Within ωB97X-D3(BJ), gaseous TiCl3(NEt2)⁺ (doublet, cation of: trichloro(diethylamido)titanium) (remark: the ion is at best metastable) is found to have a Ti–Cl distance (center to ligand) of 2.131 angstrom, a Ti-N internuclear distance of 2.023 angstrom, a smallest Cl–Ti–Cl bond angle of 113 deg, a max. bond angle Cl-Ti-Cl of 114 deg, a smallest Cl–Ti–N bond angle of 103 deg and a maximum Cl-Ti-N angle of 107 deg.